Calculations on LiGa6Si in R-3m (temperature: 900, bands: hse06, carriers: holes, doping: 19) with strained cells' levels (r²SCAN, without spin-orbit coupling) yield a deformation potential constant for holes of 1.6 eV.

Calculations on Cu3Au3Nb2Te8 in R3m, No. 160 (temperature: 600, bands: hse06, carriers: holes, doping: 19) with strained cells' levels (r²SCAN, without spin-orbit coupling) yield a deformation potential constant for holes of 1.3 eV.

With strained cells' levels (r²SCAN, without spin-orbit coupling), we obtain for BaSn7S8 in Cm (temperature: 600, bands: hse06, carriers: holes, doping: 19) a deformation potential constant for holes of 3.2 eV.

With strained cells' levels (r²SCAN, without spin-orbit coupling), we obtain for Ca3Al2As4 in C2/c, No. 15 a deformation potential constant for holes of 2.3 eV.

With strained cells' levels (r²SCAN, without spin-orbit coupling), we obtain for rock-salt scandium nitride (temperature: 300, bands: hse06, carriers: holes, doping: 19) a deformation potential constant for holes of 3.1 eV.

Calculations on BiGeTe3 in R-3, No. 148 (temperature: 900, bands: hse06, carriers: holes, doping: 19) with strained cells' levels (r²SCAN, without spin-orbit coupling) yield a deformation potential constant for holes of 3.0 eV.

Calculations on LiZr2RhIrCuSn2 in R3m, No. 160 with strained cells' levels (r²SCAN, without spin-orbit coupling) yield a deformation potential constant for holes of 1.3 eV.

Calculations on Mg2Sb2Te5 in P-3m1, No. 164 (temperature: 900, bands: hse06, carriers: holes, doping: 19) with strained cells' levels (r²SCAN, without spin-orbit coupling) yield a deformation potential constant for holes of 3.8 eV.

With strained cells' levels (r²SCAN, without spin-orbit coupling), we obtain for Cu2TiTe3 in Imm2, No. 44 (temperature: 600, bands: hse06, carriers: holes, doping: 19) a deformation potential constant for holes of 2.5 eV.

With strained cells' levels (r²SCAN, without spin-orbit coupling), we obtain for MgHg2ZnTe4 in I-42m, No. 121 (temperature: 600, bands: hse06, carriers: holes, doping: 19) a deformation potential constant for holes of 1.9 eV.

Calculations on ordered Cd0.5Zn0.5Sb in P2_1/c, No. 14 (temperature: 600, bands: hse06, carriers: holes, doping: 19) with strained cells' levels (r²SCAN, without spin-orbit coupling) yield a deformation potential constant for holes of 1.9 eV.

With strained cells' levels (r²SCAN, without spin-orbit coupling), we obtain for LiBiTe2 in R-3m, No. 166 (temperature: 300, bands: hse06, carriers: holes, doping: 19) a deformation potential constant for holes of 1.6 eV.

With strained cells' levels (r²SCAN, without spin-orbit coupling), we obtain for AgCu2TaTe4 in P-42m, No. 111 (temperature: 600, bands: hse06, carriers: holes, doping: 19) a deformation potential constant for holes of 1.1 eV.

With strained cells' levels (r²SCAN, without spin-orbit coupling), we obtain for chalcopyrite silver indium telluride (temperature: 600, bands: hse06, carriers: holes, doping: 19) a deformation potential constant for holes of 2.7 eV.

With strained cells' levels (r²SCAN, without spin-orbit coupling), we obtain for MgCd2ZnSb4 in Pc, No. 7 (temperature: 600, bands: hse06, carriers: holes, doping: 19) a deformation potential constant for holes of 1.5 eV.

Calculations on LiZrPtIn in F-43m, No. 216 (temperature: 600, bands: hse06, carriers: holes, doping: 19) with strained cells' levels (r²SCAN, without spin-orbit coupling) yield a deformation potential constant for holes of 1.4 eV.